Simulation summary

With DFT (r2SCAN), we obtain for the hexagonal Pd₆Ca₂Sb₃ (10-10) surface (P-62m) (6.6 Å thick) a calculated electronic band gap of 0.00 eV.
With HISS, we obtain for MgBiS2Br (C2/m) a calculated electronic band gap of 3.35 eV.
With DFT (LDA), we obtain for the tetragonal PdTa₅ (110) surface (P4/mmm) (9.3 Å thick) a calculated electronic band gap of 0.00 eV.
With HSE06+D3(BJ), we obtain for monoclinic ScAsS₃ (P2₁/m) a calculated electronic band gap of 1.25 eV.
Calculations on SiGe2Sb3Te9 (Cm) with rev-vdW-DF2 yield a calculated electronic band gap of 0.00 eV.
With N12-SX, we obtain for the (10-10) surface of In5AlAs6 (P31m) (12.7 Å film) a calculated electronic band gap of 1.58 eV.
With GLLB-SC, we obtain for the tetragonal SrHN (110) surface (I4mm) (10.6 Å thick) a calculated electronic band gap of 4.13 eV.
With HSEsol, we obtain for tetragonal AlNi₂TaGe₂ (I4mm) a calculated electronic band gap of 0.00 eV.
Calculations on AuAsTe (P-1) with rev-vdW-DF2 yield a calculated electronic band gap of 0.00 eV.
Calculations on MgPbSSe (P2/m) with r2SCAN50 yield a calculated electronic band gap of 3.10 eV.
Calculations on Mo2Pd10CuAg3 (Amm2) with DFT (r2SCAN) yield a calculated electronic band gap of 0.00 eV.
With hybrid DFT (HSE06), we obtain for orthorhombic AlGaInSb₃ (Amm2) a calculated electronic band gap of 0.00 eV.